Q: What does PET-MAD-S 1.6+D3(BJ) (machine-learned potential) give for Rb₂CuAuC₄ (rubidium copper gold carbide) (P4/mmm)?
A: The B_0 is 36 GPa.

Q: What does HSEsol give for Ruddlesden-Popper Ba₂ZrO₄ (I4/mmm) (+1% uniaxial strain along [001])?
A: The calculated E_g^dir is 4.776 eV and the optical transition energy (median) is 9.948 eV.

Task: estimate the PET-OMAD-S+D3(BJ) (machine-learned potential) result for BeCd6S7 (R3) (remark: without LO-TO splitting).
Answer: highest-frequency Γ mode without LO–TO splitting 514 cm^-1

Q: What does rVV10 give for C₁₆H₁₄IN₃S₂ (P1)?
A: The volume is 11.1 A^3/atom.

Q: What does TASK give for LiBiO₂ (lithium bismuth oxide) (P6₃/mmc)?
A: The CBM effective mass is 0.45 m₀.

Q: What does MACE-MPA-0 (machine-learned potential) give for intermetallic Ta₃Al (P4/mmm)?
A: The Hill-averaged shear modulus G_H is 63.87 GPa, the Hill-averaged Young's modulus is 171.6 GPa, the elastic stiffness c11 is 224.5 GPa, the elastic stiffness c12 is 176.2 GPa, the elastic stiffness c13 is 140.3 GPa and the elastic stiffness c33 is 281.7 GPa.

Task: estimate the HSE result for BaMg2P2O8 (P-3) (-3% biaxial strain in the (0001) plane).
Answer: calculated band-gap energy 6.80 eV

Task: estimate the GGA-PBEsol result for LaAlPAs (Cm).
Answer: formation energy -0.78 eV per atom

Q: What does revTPSS give for PdPt₂Sb₂ (palladium platinum antimonide) (R-3m)?
A: The N(E) within ~0.2 eV of E_F is 0.366 states/eV per atom.

Task: estimate the r²SCAN result for Pt8Pb (I4/mmm).
Answer: ρ 20.25 g/cc, average nearest-neighbor distance 2.794 Å, cell parameter a 8.486 Å, c lattice constant 4.027 Å and average Pb-site bond length (12 nearest neighbors) 2.858 Å

Q: What does TM give for Au₃BiTe₄ (gold bismuth telluride) (I4/mmm) (remark: doubtful)?
A: The N(E) within ~0.2 eV of E_F is 0.563 states/eV per atom.

Q: What does rev-vdW-DF2 give for CoNiCl₆ (cobalt nickel chloride) (P-31m) (+2% uniaxial strain along [0001])?
A: The volume is 21.4 A^3/atom.

Task: estimate the PET-MAD-S 1.6+D3(BJ) (machine-learned potential) result for K₂AgF₃ (potassium silver fluoride) (P-3m1).
Answer: lowest q = 0 optical phonon frequency ν_opt (minus sign if imaginary) 77.35 cm^-1

Q: What does r²SCAN give for K₂CuAuC₄ (potassium copper gold carbide) (P4/mmm)?
A: The reciprocal of the direction-averaged inverse hole effective mass is 0.884 m₀, the Hill-averaged shear modulus G_H is 18.18 GPa, the Hill-averaged Young's modulus is 46.97 GPa, the elastic stiffness c11 is 29.90 GPa and the elastic stiffness c12 is 15.52 GPa.

Task: estimate the GGA-PBEsol result for FeCo3Pt3 (Cm) (on the lattice of FeCo3Ni3).
Answer: average nearest-neighbor distance 2.366 Å and average Pt-site bond length (12 nearest neighbors) 2.492 Å

Q: What does r2SCAN+D3(BJ) give for Mg2Al2Se5 (P-3m1) (at 1 GPa)?
A: The calculated band-gap energy is 1.98 eV.

Q: What does r²SCAN give for Cd3Hg2STe4 (R3m)?
A: The Hill-averaged shear modulus G_H is 14.10 GPa, the Hill-averaged Young's modulus is 38.11 GPa, the elastic stiffness c11 is 65.88 GPa, the elastic stiffness c12 is 32.90 GPa and the elastic stiffness c13 is 28.91 GPa.

Task: estimate the r2SCAN-L result for intermetallic Cd₄Pd₂GaAl (P-6m2) (+2.4% biaxial strain in the (0001) plane, other dimensions held).
Answer: N(E) within ~0.2 eV of E_F 0.256 states/eV per atom and mean in-plane normal stress in the tension-positive convention 4.910 GPa

Q: What does HSE03 give for KLiCrO₄ (potassium lithium chromium oxide) (I-4) (-1% biaxial strain in the (001) plane)?
A: The calculated band-gap energy is 4.31 eV.

Q: What does LDA give for Rb₂VSeCl₅ (I4mm) (remark: doubtful)?
A: The CBM effective mass is 2.41 m₀.

Task: estimate the PET-OMat-S (machine-learned potential) result for Zr₄TiNbN₆ (zirconium titanium niobium nitride) (Amm2) (remark: without LO-TO splitting).
Answer: highest-frequency Γ mode without LO–TO splitting 643 cm^-1

Q: What does HSE give for intermetallic Fe₂Co₇Pt₃ (Cm)?
A: The calculated band-gap energy is 0.00 eV.

Q: What does r²SCAN give for PrSeCl (P4/nmm) (remark: without LO-TO splitting)?
A: The highest-frequency Γ mode without LO–TO splitting is 268 cm^-1.

Task: estimate the rVV10 result for ReWS₃Se (P3m1).
Answer: B_0 49 GPa

Task: estimate the r²SCAN result for LiHS (Pmc2₁).
Answer: calculated band-gap energy 4.02 eV

Task: estimate the PET-MAD-S 1.6 (machine-learned potential) result for intermetallic Y₄Zn₄AlPb (P4/m) (-2.4% biaxial strain in the (100) plane).
Answer: volume 21.6 A^3/atom

Q: What does HSE06+D3 give for C₉H₈BrNS (P-1) (at 0.5 GPa) (remark: doubtful: the cells may differ in a second way, such as a distortion that only some of them made, so their differences needn't come from the stated change)?
A: The volume is 10.7 A^3/atom.

Task: estimate the PET-OMat-S (machine-learned potential) result for Ca₂BO₃F (R-3c).
Answer: elastic stiffness c44 2.65 GPa and isotropic Poisson ratio (VRH) 0.423

Task: estimate the HSE06+D3 result for CFN (Pmmn).
Answer: calculated E_g^dir 7.301 eV and reciprocal of the direction-averaged inverse hole effective mass 2.562 m₀

Q: What does r2SCAN+SOC give for Sc₃Ga₂Al₂N₇ (scandium gallium aluminum nitride) (R3m)?
A: The reciprocal of the direction-averaged inverse hole effective mass is 0.616 m₀.

Q: What does HSE06+D3(BJ) give for C₂H₄P₄ (Cc)?
A: The calculated band-gap energy is 1.83 eV.

Task: estimate the PBEsol+DMFT result for intermetallic Fe₂Co (P-3m1) (+1.2% biaxial strain in the (0001) plane).
Answer: calculated band-gap energy 0.00 eV